- amorphous SiO2 with 4.1 OH per nm², reaction O-H* + HfCl4 → O-HfCl3* + HCl at a full inhibitor layer of (3-aminopropyl)triethoxysilane (bound by APTES + H* → SiC7H18NO2* + C2H6O; 1.4 per nm²), 1.45 nm² cell: optB88-vdW//r2SCAN+rVV10 (remark: not checked against measurements; from a constrained structure, not a true saddle; one patch of a glass that a learned potential made; the products lie above the transition state; the slab has a lower form) transition-state energy (relative to the separated reactants) -0.75 eV, shift of the transition-state energy by the inhibitor (inhibited less uninhibited surface, each at its best site) -0.06 eV
- clean Ru(0001) surface, reaction Ru(tmm)(CO)3 → Ru(tmm)(CO)2* + CO* (Ru(tmm)(CO)3 = tricarbonyl(trimethylenemethane)ruthenium) at a full inhibitor layer of trimethylamine (bound by NMe3 → C3H8N* + ½ H2; 3.2 per nm²), less one molecule per cell,, 1.57 nm² cell: rev-vdW-DF2//r2SCAN+rVV10 (remark: not checked against measurements; the inhibitors move aside, over an unknown barrier; the top may be a constrained point on the way into the layer) transition-state energy (relative to the separated reactants) 0.13 eV, shift of the transition-state energy by the inhibitor (inhibited less uninhibited surface, each at its best site) 3.47 eV
- a-Si3N4 surface bearing 4.3 NH2 groups and 4.3 NH groups per nm², reaction [C5H7O2]* + RuCp2 → C5H5* + [C5H7O2]Ru(C5H5) (RuCp2 = bis(cyclopentadienyl)ruthenium) at a full inhibitor layer of acetylacetone (enol) (bound by Hacac + NH2* → C5H7O2* + NH3; 3.4 per nm²), less one molecule per cell,, 1.16 nm² cell: HSE06-D3(BJ)//r2SCAN+rVV10 (remark: not checked against measurements; from a constrained structure, not a true saddle; its edge-sharing tetrahedra may be unusually reactive; one patch of a glass that a learned potential made; the slab has a lower form) transition-state energy (relative to the separated reactants) 5.24 eV, activation barrier (from the adsorbed state) 5.98 eV
- clean (100) surface of TiN, reaction Ru(C6H6)(chd) → Ru(chd)* + C6H6* (Ru(C6H6)(chd) = (benzene)(1,3-cyclohexadiene)ruthenium) at a full inhibitor layer of acetic acid (bound by AcOH → C2H3O2* + ½ H2; 5.6 per nm²), 1.78 nm² cell: r2SCAN+rVV10 (remark: not checked against measurements; from a constrained structure, not a true saddle) transition-state energy (relative to the separated reactants) 5.71 eV, activation barrier (from the adsorbed state) 6.31 eV, shift of the transition-state energy by the inhibitor (inhibited less uninhibited surface, each at its best site) 6.67 eV
- bare Mo(110), reaction Hf(NMe2)4 → Hf(NMe2)3* + NMe2* (Hf(NMe2)4 = tetrakis(dimethylamido)hafnium) at a full inhibitor layer of acetic acid (bound by AcOH → C2H3O* + O* + ½ H2; 3.9 per nm²), 1.54 nm² cell: r2SCAN+rVV10 (remark: not checked against measurements; an unconfirmed saddle) transition-state energy (relative to the separated reactants) -0.34 eV, activation barrier (from the adsorbed state) 0.60 eV, shift of the transition-state energy by the inhibitor (inhibited less uninhibited surface, each at its best site) 2.86 eV
- OSG network (SiCOH) of composition Si27C18O45H54 with 1.5 silicon atoms per CH3 group, reaction Si-O + H2O → Si-OH + H-O of one molecule with one Si-O bond, at one 1.63 Å bond picked as typical, with the attacked Si bonded to 3 O and 1 C, and the leaving O to 2 Si at an angle of 145° to the bond: r2SCAN+rVV10 (remark: barely checked against measurements; the glass is a bond-switching model; probably about 0.2 eV too low, to judge by coupled cluster on molecules) transition-state energy (relative to the free gas and the empty glass) 1.36 eV, activation barrier (from the molecule's lowest state beside the bond) 1.86 eV
- amorphous Al2O3 with 7.2 OH per nm², reaction Si(nPr)Cl3 → Si(nPr)Cl2* + Cl* (Si(nPr)Cl3 = trichloro(propyl)silane), 1.11 nm² cell: rev-vdW-DF2//r2SCAN+rVV10 (remark: r2SCAN+rVV10 missed its lab check on barriers; one patch of a glass that a learned potential made; the slab has a lower form) transition-state energy (relative to the separated reactants) 0.09 eV
- hydroxylated monoclinic ZrO2 (-111) surface with a bridging OH density of 4.5 nm⁻², reaction O-[C4H12NSi]* + Ru(EtCp)2 → O-Ru(EtCp)* + [C4H12NSi]EtCp* (Ru(EtCp)2 = bis(ethylcyclopentadienyl)ruthenium) at a full inhibitor layer of bis(dimethylamino)dimethylsilane (bound by SiMe2(NMe2)2 + H* → SiC4H12N* + C2H7N; 2.3 per nm²), less one molecule per cell,, 1.33 nm² cell: optB88-vdW//r2SCAN+rVV10 (remark: not checked against measurements; from a constrained structure, not a true saddle) transition-state energy (relative to the separated reactants) 5.32 eV, activation barrier (from the adsorbed state) 6.72 eV
- Si2N2O glass, reaction Si-N + HF → Si-F + H-N of one molecule with one Si-N bond, at one 1.75 Å bond picked as typical, with the attacked Si bonded to 1 O and 3 N, and the leaving N to 3 Si at angles of 87° and 134° to the bond: r2SCAN on r2SCAN+rVV10 geometries (remark: barely checked against measurements; a learned potential made the glass; other bonds change too; probably about 0.2 eV too low, to judge by coupled cluster on molecules; the highest of 3 saddles) transition-state energy (relative to the free gas and the empty glass) 1.64 eV, activation barrier (from the molecule's lowest state beside the bond) 2.06 eV
- native oxide of Co metal (wurtzite CoO(0001) model, 5.7 bridging OH groups per nm²), reaction O-H* + Ru(tmm)(CO)3 → O-Ru(CO)3(tmm·H)* (Ru(tmm)(CO)3 = tricarbonyl(trimethylenemethane)ruthenium) at a full inhibitor layer of acetic acid (bound by AcOH + OH* → C2H3O2* + H2O; 5.7 per nm²), less one molecule per cell,, 1.40 nm² cell: optB88-vdW//r2SCAN+rVV10 (remark: not checked against measurements; a higher saddle may lie on the way; an unconfirmed saddle; this method nearly closes the oxide's gap) transition-state energy (relative to the separated reactants) 0.59 eV, activation barrier (from the adsorbed state) 1.46 eV, shift of the transition-state energy by the inhibitor (inhibited less uninhibited surface, each at its best site) 0.43 eV
- amorphous Al2SiO5, reaction Al-O + H2O → Al-OH + H-O of one molecule with one Al-O bond, mean over 3 typical bonds: r2SCAN+rVV10 (remark: barely checked against measurements; a learned potential made the glass; probably about 0.2 eV too low, to judge by coupled cluster on molecules; the search is unsure in glasses with a metal; at some sites the attacked bond doesn't fully break) transition-state energy (relative to the free gas and the empty glass) 1.63 eV
- bare Co(0001), reaction Ru(EtCp)2 → C14H17Ru* + H* (by C-H scission; Ru(EtCp)2 = bis(ethylcyclopentadienyl)ruthenium) at a full inhibitor layer of aniline (bound by aniline → C6H6N* + ½ H2; 2.0 per nm²), 1.47 nm² cell: rev-vdW-DF2//r2SCAN+rVV10 (remark: not checked against measurements; the inhibitors move aside, over an unknown barrier) transition-state energy (relative to the separated reactants) 0.13 eV, activation barrier (from the adsorbed state) 1.13 eV, shift of the transition-state energy by the inhibitor (inhibited less uninhibited surface, each at its best site) 0.51 eV, reaction energy (from the separated reactants to the adsorbed products) -0.69 eV
- clean Cu(111) surface, reaction AlMe2(OiPr) → C5H12AlO* + H* (by C-H scission; AlMe2(OiPr) = isopropoxodimethylaluminium) at a full inhibitor layer of acetylacetone (enol) (bound by Hacac → C5H7O2* + ½ H2; 2.7 per nm²), 1.48 nm² cell: r2SCAN+rVV10 (remark: not checked against measurements; the inhibitors move aside, over an unknown barrier) transition-state energy (relative to the separated reactants) 0.81 eV, activation barrier (from the adsorbed state) 2.07 eV, shift of the transition-state energy by the inhibitor (inhibited less uninhibited surface, each at its best site) 1.55 eV, reaction energy (from the separated reactants to the adsorbed products) -1.23 eV
- a-HfO2 slab with 6.7 surface OH per nm², reaction O-H* + HfCp2Cl2 → O-Hf(C5H5)Cl2* + CpH (HfCp2Cl2 = dichlorobis(cyclopentadienyl)hafnium) at a full inhibitor layer of aniline (bound by aniline + OH* → C6H6N* + H2O; 4.2 per nm²), less one molecule per cell,, 1.19 nm² cell: HSE06-D3(BJ)//r2SCAN+rVV10 (remark: not checked against measurements; from a constrained structure, not a true saddle; one patch of a glass that a learned potential made) transition-state energy (relative to the separated reactants) 1.51 eV, activation barrier (from the adsorbed state) 2.55 eV, shift of the transition-state energy by the inhibitor (inhibited less uninhibited surface, each at its best site) 2.35 eV
- Si36O75H6 model of amorphous SiO2 with a 1:6 OH-to-Si ratio, reaction Si-O + HF → Si-F + H-O of one molecule with one Si-O bond, at one 1.62 Å bond picked as typical, with the attacked Si bonded to 4 O, and the leaving O to 2 Si at an angle of 131° to the bond: rev-vdW-DF2 on r2SCAN+rVV10 geometries (remark: barely checked against measurements; the glass is a bond-switching model; probably about 0.2 eV too low, to judge by coupled cluster on molecules; the attacked bond doesn't fully break) transition-state energy (relative to the free gas and the empty glass) 0.97 eV, activation barrier (from the molecule's lowest state beside the bond) 0.65 eV
- bare W(110), reaction Ru(EtCp)2 → C14H17Ru* + H* (by C-H scission; Ru(EtCp)2 = bis(ethylcyclopentadienyl)ruthenium) at a full inhibitor layer of butanethiol (bound by BuSH → C4H9* + S* + ½ H2; 2.7 per nm²), 1.48 nm² cell: r2SCAN+rVV10 (remark: not checked against measurements; an unconfirmed saddle; the inhibitors move aside, over an unknown barrier) transition-state energy (relative to the separated reactants) 0.73 eV, activation barrier (from the adsorbed state) 1.66 eV, shift of the transition-state energy by the inhibitor (inhibited less uninhibited surface, each at its best site) 4.76 eV
- amorphous MgAl2O4, reaction Mg-O + H2O → Mg-OH + H-O of one molecule with one Mg-O bond, lowest found in a search over such bonds: r2SCAN on r2SCAN+rVV10 geometries (remark: barely checked against measurements; a learned potential made the glass; probably about 0.2 eV too low, to judge by coupled cluster on molecules; the search is unsure in glasses with a metal; the molecule may have easier ways to react) transition-state energy (relative to the free gas and the empty glass) -0.05 eV
- model native oxide of Cu: Cu2O(100), bridging OH coverage 5.6 per nm², reaction O-H* + MoOF4 → O-MoF4(OH)*, 1.43 nm² cell: HSE06-D3(BJ)//r2SCAN+rVV10 (remark: r2SCAN+rVV10 missed its lab check on barriers; its electronic state is in doubt) transition-state energy (relative to the separated reactants) -0.19 eV
- hydrogenated amorphous silicon carbonitride (a-SiCN:H, 39 at.% H, Si36N22C28H54 cell), reaction Si-H + H2 → Si-H + H2 of one molecule with one Si-H bond, mean over 3 typical bonds: r2SCAN+rVV10 (remark: barely checked against measurements; the glass is a bond-switching model; probably about 0.2 eV too low, to judge by coupled cluster on molecules) transition-state energy (relative to the free gas and the empty glass) 2.51 eV, activation barrier (from the molecule's lowest state beside the bond) 2.57 eV
- fluorosilicate glass (SiOF) with 7% F (modelled as Si36F8O68), reaction Si-F + NH3 → Si-NH2 + HF of one molecule with one Si-F bond, at one 1.58 Å bond picked as typical, with the attacked Si bonded to F at 1.58, O at 1.61, O at 1.61 and O at 1.61 Å, and the leaving F to 1 Si: r2SCAN+rVV10 (remark: barely checked against measurements; the glass is a bond-switching model; probably about 0.2 eV too low, to judge by coupled cluster on molecules) transition-state energy (relative to the free gas and the empty glass) 0.78 eV, activation barrier (from the molecule's lowest state beside the bond) 1.33 eV
- a-Ta2O5 slab with 4.7 surface OH per nm², reaction [C4H9O3P]H* + MoCl5 → [C4H9O3P]MoCl4* + HCl at a full inhibitor layer of butylphosphonic acid (bound by BuPO3H2 + OH* → PC4H10O3* + H2O; 4.7 per nm²), 1.27 nm² cell: r2SCAN+rVV10 (remark: not checked against measurements; an unconfirmed saddle; one patch of a glass that a learned potential made; the slab has a lower form) transition-state energy (relative to the separated reactants) 1.74 eV, activation barrier (from the adsorbed state) 2.36 eV
- amorphous TiO2 with 4.1 OH per nm², reaction O-H* + HfCl4 → O-HfCl3* + HCl at a full inhibitor layer of pyridine (bound by pyridine + H* → C5H6N*; 1.4 per nm²), less one molecule per cell,, 1.46 nm² cell: r2SCAN+rVV10 (remark: not checked against measurements; one patch of a glass that a learned potential made) transition-state energy (relative to the separated reactants) -1.09 eV, activation barrier (from the adsorbed state) 1.31 eV, shift of the transition-state energy by the inhibitor (inhibited less uninhibited surface, each at its best site) 0.38 eV, reaction energy (from the separated reactants to the adsorbed products) -1.26 eV, reaction energy (from the separated reactants to the separated products) -0.86 eV
- organosilica glass (SiCOH) with equimolar CH3 and Si (model composition Si22C22O33H66), reaction Si-O + H2 → Si-H + H-O of one molecule with one Si-O bond, at one 1.63 Å bond picked as typical, with the attacked Si bonded to 3 O and 1 C, and the leaving O to 2 Si at an angle of 133° to the bond: r2SCAN on r2SCAN+rVV10 geometries (remark: barely checked against measurements; the glass is a bond-switching model; probably about 0.2 eV too low, to judge by coupled cluster on molecules) transition-state energy (relative to the free gas and the empty glass) 2.75 eV, activation barrier (from the molecule's lowest state beside the bond) 2.53 eV
- MgSiO3 glass, reaction Si-O + H2O → Si-OH + H-O of one molecule with one Si-O bond, at one 1.55 Å bond picked for a low transition state, with the attacked Si bonded to 4 O, and the leaving O to 1 Si and 1 Mg at an angle of 151° to the bond: PBE0-D3(BJ) on r2SCAN+rVV10 geometries (remark: barely checked against measurements; a learned potential made the glass; other bonds change too; probably about 0.2 eV too low, to judge by coupled cluster on molecules; the search is unsure in glasses with a metal; the attacked bond doesn't fully break) transition-state energy (relative to the free gas and the empty glass) -0.01 eV
- a-InGaZnO4 slab with 6.9 surface OH per nm², reaction O-H* + HfCl4 → O-HfCl3* + HCl, 1.16 nm² cell: HSE06-D3(BJ)//r2SCAN+rVV10 (remark: r2SCAN+rVV10 missed its lab check on barriers; one patch of a glass that a learned potential made; the slab has a lower form) transition-state energy (relative to the separated reactants) -1.89 eV
- dimerized Si(100)-(2×1) surface saturated with one H atom per dimer atom, reaction Si-H* + Ge2H6 → Si-GeH2(GeH3)* + H2, 1.18 nm² cell: ωB97M-V//r2SCAN+rVV10 with a CCSD(T) cluster correction (remark: r2SCAN+rVV10 missed its lab check on barriers) transition-state energy (relative to the separated reactants) 2.37 eV